Simulation summary

When a MoSi2-type Au₂Al(100) slab (space group I4/mmm) (film thickness 6.7 Å) is calculated with MVS, the density of states within about 0.2 eV of the Fermi energy is 0.341 states/eV per atom.